[hybrid DFT (HSE06)] zincblende gallium phosphide (F-43m, no. 216), gallium–phosphorus divacancy, charge +2, spin 1, about Cs symmetry, nucleus: P with 4 Ga at 2.36 to 2.38 Å, 6.61 Å from the atom with the most spin, mean of 2 alike (remark: the isotropic part lacks core polarization): eigenvalue of A(³¹P) closest to zero = 3.62 MHz, intermediate-magnitude principal value of the ³¹P hyperfine tensor = 4.07 MHz, largest-magnitude principal value of the ³¹P hyperfine tensor = 28.8 MHz
[hybrid DFT (HSE06)] α-quartz silica, pair made of N on the O site and P on the Si site, charge +1, spin 1/2, about C1 symmetry, nucleus: P with 3 O at 1.53 Å and 1 N at 1.62 Å, part of the defect, 1.62 Å from the atom with the most spin (remark: the isotropic part lacks core polarization): eigenvalue of A(³¹P) closest to zero = -91.6 MHz, intermediate-magnitude principal value of the ³¹P hyperfine tensor = -96.5 MHz, largest-magnitude principal value of the ³¹P hyperfine tensor = -98.3 MHz